Simulation summary

SevenNet-l3i5 (machine-learned potential) gives Mn3FePb2F12 (C2) (remark: without LO-TO splitting) a highest phonon wavenumber at q = 0 (without LO–TO splitting) of 377 1/cm.
MACE-MPA-0 (machine-learned potential) predicts that ZnGa$_2$GeO$_6$ (P4/mmm, tetragonal) (remark: without LO-TO splitting) has a highest phonon wavenumber at q = 0 (without LO–TO splitting) of 740 1/cm.
HSE06+D3 gives CHN (I4mm) (at 4 GPa) (remark: without LO-TO splitting) a highest phonon wavenumber at q = 0 (without LO–TO splitting) of 3184 1/cm.
PBEsol+D3 predicts that Ca$_4$As$_2$HBr (R$\bar{3}$m, rhombohedral) (remark: without LO-TO splitting) has a highest phonon wavenumber at q = 0 (without LO–TO splitting) of 698 1/cm.